Calculated properties

## RbCaF3 in Pm-3m
r2SCAN0 results
calculated band gap: 10.0 eV
experiment: band gap = 10.9 eV

## Sc2KF7 in Cmmm
PBE0 results
calculated band gap: 9.1 eV

## CrO3 in C2/m
HSE results
calculated band gap: 2.5 eV
experiment: CrO3 (Ama2): optical gap = 2.0 eV (crystalline)

## ThOF2 in C2/m
r²SCAN results
calculated band gap: 5.4 eV

## TlPd3Na2 in P6/mmm
r²SCAN results
calculated band gap: 0.0 eV

## CoMn3Si in P213
GGA-PBE results
calculated band gap: 0.0 eV

## CuYNa2Se3 in P63/mmc
HSE results
calculated band gap: 1.5 eV

## CaSnB2O6 in R-3
evGW0 results
calculated band gap: 7.0 eV